Simulation summary

Al<sub>2</sub>BaCa<sub>2</sub>Ge<sub>2</sub> (space group Immm) was studied in r2SCAN, where its formation energy equals -0.59 eV/atom.
C<sub>3</sub>H<sub>4</sub>N<sub>6</sub>O<sub>2</sub> (space group P2<sub>1</sub>/c) was studied in r2SCAN+rVV10 shifted to the HSE06 gap, where its refractive index at 589 nm (at 32° from c) equals 1.66, its refractive index at 589 nm (along b) equals 1.78 and its refractive index at 589 nm (at 40° from a) equals 1.93.
Within r2SCAN+U, Cr<sub>2</sub>O<sub>6</sub>VZn (space group P1) is found to have an elastic constant (C11) of 366 GPa, an elastic constant (C12) of 166 GPa, an elastic constant (C13) of 146 GPa, an elastic constant (C22) of 339 GPa, an elastic constant (C23) of 138 GPa and an elastic constant (C33) of 306 GPa.
Within r2SCAN, Nb<sub>3</sub>Pd<sub>2</sub>Rh<sub>3</sub> (space group Immm) is found to have a states at the Fermi level of 0.69 per eV per atom.
Ba<sub>2</sub>Ga<sub>3</sub>Zn<sub>5</sub> (space group P-4m2) was studied in r2SCAN, where its shear modulus equals 25.1 GPa, its Young's modulus equals 64.7 GPa, its Poisson ratio equals 0.29, its density equals 6.15 g/cm³, its hydrostatic bulk modulus equals 51.2 GPa and its universal anisotropy index equals 0.99.
CaNi<sub>2</sub>O<sub>5</sub> (space group Pmmn) was studied in r2SCAN+U, where its electron mass (along a) equals 0.54 m_e, its electron mass (along c) equals 4.5 m_e and its electron mass (along b) equals 4.9 m_e.
NbTa<sub>3</sub>W (space group C2/m) was studied in r2SCAN, where its elastic constant (C46) equals -7.9 GPa.
SiTe<sub>5</sub>Y<sub>6</sub> (space group C2/m) was studied in HSE06, where its calculated band gap with spin-orbit coupling equals 0.00 eV.
Within r2SCAN, Cu<sub>2</sub>Na<sub>2</sub>S<sub>8</sub>Zr<sub>3</sub> (space group C2/m) is found to have a nearest neighbours (Cu–S) of 2.27 Å, a nearest neighbours (Zr–S) of 2.56 Å and a nearest neighbours (Na–S) of 2.95 Å.
CdMnCl6 (space group R-3m) was studied in r2SCAN+U+rVV10, where its distance to the next valence band of its spin equals 0.00 eV.
CsEuCl3 (space group Pm-3m) was studied in r2SCAN+rVV10 shifted to the HSE06 gap, where its onset of direct absorption at 10 per μm equals 3.41 eV, its direct absorption at 589 nm equals 0.00 per μm and its efficiency of an ideal solar cell 0.5 μm thick by direct absorption equals 3.3 %.
Rh2SnSb (space group Pmc21) was studied in r2SCAN, where its states at the Fermi level equals 0.17 per eV per atom.
BaMg6Tl2 (space group P4/mmm) was studied in r2SCAN, where its states at Fermi level with spin-orbit coupling equals 0.36 per eV per atom.
ErNiAl4 (space group Cmcm) was studied in r2SCAN, where its formation energy equals -0.58 eV/atom.
Ir<sub>2</sub>LaNi (space group R-3m) was studied in r2SCAN, where its elastic constant (C11) equals 289 GPa, its elastic constant (C12) equals 168 GPa, its elastic constant (C13) equals 121 GPa, its elastic constant (C33) equals 273 GPa, its elastic constant (C44) equals 62.0 GPa and its elastic constant (C14) equals 9.0 GPa.
Within r2SCAN, AuGa<sub>3</sub>Pd (space group Immm) is found to have a resistivity times mean free path along worst axis of 18.0 ×10⁻¹⁶ Ω m².
Au<sub>2</sub>Ho<sub>5</sub>Sb (space group I4/mcm) was studied in r2SCAN, where its states at the Fermi level per eV per atom of its element (Ho 5d) equals 0.87, its states at the Fermi level per eV per atom of its element (Au 5d) equals 0.073, its states at the Fermi level per eV per atom of its element (Sb 5s) equals 0.016 and its states at the Fermi level per eV per atom of its element (Sb 5p) equals 0.16.
Cl<sub>8</sub>MgTl<sub>6</sub> (space group Fm-3m) was studied in HSE06, where its calculated band gap equals 3.35 eV.
Within r2SCAN shifted to the HSE06 gap, Rb2PrNpO6 (space group Fm-3m) is found to have an onset of direct absorption at 10 per μm of 4.09 eV, a direct absorption at 589 nm of 0.00 per μm and an efficiency of an ideal solar cell 0.5 μm thick by direct absorption of 0.3 %.
Within HSE06, IrSc<sub>3</sub>Si<sub>3</sub> (space group Pnma) is found to have a calculated band gap of 0.00 eV.
Ru<sub>4</sub>ScTa<sub>3</sub> (space group Pmmm) was studied in r2SCAN, where its unscreened plasma energy of free electrons equals 4.38 eV, its least unscreened plasma energy over polarisations equals 3.55 eV, its lowest plasmon equals 15.67 eV, its sunlight absorbed by an opaque piece equals 45 %, its daylight through a 10 nm film equals 18 % and its width of hyperbolic range equals 0.00 eV.
Within r2SCAN+rVV10, Ag<sub>2</sub>BaSe<sub>4</sub>Si (space group I222) is found to have an electrons per atom (filled shells, Ag 4d) of 9.8, a band centre from the valence band top (filled shells, Ag 4d) of -4.44 eV, an electrons per atom (filled shells, Ba 5p) of 6.0, a band centre from the valence band top (filled shells, Ba 5p) of -13.81 eV, an electrons per atom (filled shells, Si 3p) of 2.3 and an electrons per atom (filled shells, Se 4p) of 4.8.
Within r2SCAN, BiF<sub>6</sub>Fr<sub>2</sub>Rb (space group P2<sub>1</sub>/c) is found to have a field gradient Vzz (Bi) of 1.18 ×10²¹ V/m², a field gradient's asymmetry (Bi) of 0.75, a quadrupole coupling size (Bi) of 12.0 MHz and a highest NQR line (Bi) of 1.91 MHz.
CrGeMo<sub>2</sub> (space group P4<sub>2</sub>/mmc) was studied in r2SCAN, where its colour CIELAB (L*) equals 81, its colour CIELAB (a*) equals 0.00, its colour CIELAB (b*) equals 5 and its colour CIELAB (C*) equals 5.